First-principles data

| formula | space group | case | method | remark | maximum zone-center phonon frequency (no LO-TO splitting) [cm-1] |
|---|---|---|---|---|---|
| MgIn2Se4 | P-42m | - | PET-OMAD-S (machine-learned potential) | without LO-TO splitting | 289 |
| V4GeSn3 | P-43m | - | HSE | not the ground state; without LO-TO splitting | 240 |
| MgLaScCd | F$\bar{4}$3m | uniaxially strained by +2% along [100] | r²SCAN | without LO-TO splitting | 215 |
| Cu$_{2}$AgZn | P4mm | - | PET-MAD-S 1.6 (machine-learned potential) | without LO-TO splitting | 210 |
| NaLaSnO$_{4}$ | P4/nmm | - | r²SCAN | without LO-TO splitting | 744 |
| Hf$_{2}$Ta$_{2}$CN$_{3}$ | P4mm | - | HSE | without LO-TO splitting | 686 |
| ScZr$_{3}$O | Pm$\bar{3}$m | - | SOGGA11 | without LO-TO splitting | 399 |
| TlGeI3 | R-3 | on the lattice of TlSnI3 | PET-OMat-S (machine-learned potential) | without LO-TO splitting | 159 |
| In4GaP2Sb3 | R3m | +2.4% biaxial strain in the (0001) plane | N12 | without LO-TO splitting | 307 |
| GaNbF$_{6}$ | Fm$\bar{3}$m | - | r²SCAN | without LO-TO splitting | 668 |
| Cu$_{2}$TeBr$_{6}$ | R$\bar{3}$ | - | rev-vdW-DF2 | without LO-TO splitting | 208 |
| SrCaAuAg | F-43m | - | HSE | without LO-TO splitting | 162 |